crystal & space group & method & elastic stiffness coefficient c$_{44}$ [GPa] & Voigt-Reuss-Hill Poisson ratio ν$_{VRH}$ & Vickers hardness H$_{V}$ from an empirical formula [GPa] & longitudinal wave velocity of the polycrystalline aggregate [km s⁻¹] & polycrystalline shear wave velocity [km s⁻¹] & Debye temperature (elastic) [K] \\
\hline
GeSi2C2Sn & I-4m2 & PET-OMat-S (machine-learned potential) & 96.75 & 0.237 & 10.84 & 6.593 & 3.870 & 510.3 \\